Task: estimate the B3LYP-D4/C-PCM result for the TS for cleavage of the Zr-O bond of the ZrO$_2$ cluster model Zr(OH)$_3$-OZr(OH)$_3$ by acid hydrolysis with aqueous H$_3$O⁺ (no further explicit waters, etchant at 1 mol/L, hydrolysis; at this point: Zr-O breaks).
Answer: Zr-O distance (bond to the leaving group) 3.348 Å and magnitude of the imaginary frequency 92 cm-1

Task: estimate the LAK on r²SCAN geometries result for a Zn atom (bonded to 4 O; 2.70 Å from the defect) at interstitial H (charge -1; as a hydroxyl; nearest metals Ga at 2.5 Å, Zn at 2.7 Å, In at 2.7 Å, Ga at 3.0 Å and In at 3.0 Å) in amorphous In-Ga-Zn oxide (In:Ga:Zn = 1:4:1) (remark: such values missed their lab check; a learned potential made the glass; it may ionize in a larger cell; metals trap two of the electrons, and in HSE06 such forms are almost never as stable as charge +1; includes a lasting rearrangement of the glass).
Answer: quadrupole coupling C_Q of ⁶⁷Zn 35.0 MHz

Q: What does PBEsol ΔSCF on HSE06 geometries give for a Si atom (bonded to 1 O at 1.68 Å and 2 Si at 2.41 Å; 2.2 Å from the defect's centre; 0.2 Å into the Si from the interface) at an O vacancy with added 2 H (charge +2; 1.4 Å into the amorphous HfO2 from the interface) in a stack of HfO$_2$/Si(001) stack (remark: atoms' shifts narrowly missed their lab check; one small model of the interface; the passivant doesn't stay bonded at the defect; the frozen core made Si's shifts 12% too large in test molecules)?
A: The core-level Si 2p binding-energy shift (relative to the same atom without the defect) is -0.50 eV, the initial-state part of the Si 2p shift (relative to the same atom without the defect) is -0.13 eV and the final-state (screening) part of the Si 2p shift (relative to the same atom without the defect) is -0.37 eV.

Q: What does r²SCAN on HSE06 geometries give for an Os atom occupying a Ti lattice site in tetragonal O$_3$SrTi (charge +2, spin 1, about C1 symmetry, nucleus: O with 1 Os at 1.88 Å, 1 Ti at 2.12 Å and 2 Sr at 2.71 to 2.79 Å, 1.88 Å from the atom with the most spin, mean of 2 alike) (remark: some of the distortion may be the host's own)?
A: The net spin on the atom (in its Voronoi cell) is 0.094 electrons.